Simulation summary

formula, symmetry, system, theory, remark, result
monoclinic PbTa₂O₆, C2/m, -, PBEsol, -, ⟨ε∞⟩ 4.849; mean long-wavelength refractive index 2.202
orthorhombic Ti₄Pt₄Sn₃Si, Amm2, -, PBEsol, doubtful, ⟨ε∞⟩ 19.84; mean phonon thermal conductivity κph at a temperature of 300 K 12.78 W/(m K); Tr(κL)/3 at 300 K with zero isotopic mass variance 12.96 W/(m K); mean long-wavelength refractive index 4.455
trigonal MgCd₂SeTe₂, P3m1, -, PBEsol, doubtful, ⟨ε∞⟩ 7.631; mean long-wavelength refractive index 2.762
tetragonal Sr₂GaNbO₆, I4/m, -, EV93, -, ⟨ε∞⟩ 4.592; mean long-wavelength refractive index 2.143; optical birefringence (extraordinary minus ordinary) 0.010
orthorhombic HgMg₃Te₂Se₂, Cmm2, -, LDA, doubtful, ⟨ε∞⟩ 7.079; mean long-wavelength refractive index 2.661
cubic AgBaIrH₆, F4̄3m, -, PBEsol, -, ⟨ε∞⟩ 5.290; mean long-wavelength refractive index 2.300; optical birefringence (extraordinary minus ordinary) 0.000
monoclinic AuAlSe₂O₈, C2/m, -, AM05, -, ⟨ε∞⟩ 3.187; mean long-wavelength refractive index 1.785
trigonal Mg₂SnO₄, P3̄m1, -, r²SCAN+D3(BJ)-ATM, -, ⟨ε∞⟩ 3.405; mean long-wavelength refractive index 1.845; optical birefringence (extraordinary minus ordinary) 0.092
trigonal SrNiTeO₆, P312, "(0001) plane strained biaxially by +3.6%, remaining dimensions unchanged", PBEsol, doubtful, ⟨ε∞⟩ 5.806; mean long-wavelength refractive index 2.410
trigonal KAgPtF₆, P312, with the lattice vectors of RbAgPtF₆, r²SCAN+D3(BJ)-ATM, -, ⟨ε∞⟩ 2.212; mean long-wavelength refractive index 1.487; optical birefringence (extraordinary minus ordinary) -0.131
TlTeO3F, P21/m, -, PBEsol, -, ⟨ε∞⟩ 4.554; mean long-wavelength refractive index 2.134
rhombohedral CaSb₂TiO₆, R3, -, PBEsol, -, ⟨ε∞⟩ 5.412; mean long-wavelength refractive index 2.326; optical birefringence (extraordinary minus ordinary) -0.206